First-principles data

TiNbV2N4 [P4/mmm], ε_biax = -1% in the (110) plane by r2SCAN meta-GGA -> density of states within about 0.2 eV of the Fermi level 0.696 states/eV per atom, energy relative to the unstrained cell 4.300 meV/atom, mean in-plane stress, positive in tension -7.476 GPa
ditungsten carbide [P-31m], (11-20) in-plane biaxial strain of +2%, no out-of-plane cell relaxation by DFT (PBEsol) -> density of states within about 0.2 eV of the Fermi level 0.604 states/eV per atom, energy relative to the unstrained cell 23.54 meV/atom, mean in-plane stress, positive in tension 15.10 GPa